Compound  Case  Method  Equilibrium length of the product's newly created Ge-Te bond [Å]
hydroxylated α-cristobalite SiO$_2$(101) (single silanols, 4.9 OH/nm²)  reaction O-Ge(OMe)3* + Te(SiMe3)2 → O-Ge(OMe)2(Te(SiMe3))* + SiMe3(OMe) (ligand swap with a co-reactant; following O-H* + Ge(OMe)4 → O-Ge(OMe)3* + MeOH; the grafted Ge is bonded to one O of the surface), in-plane supercell area of 1.63 nm²  r2SCAN+rVV10  2.52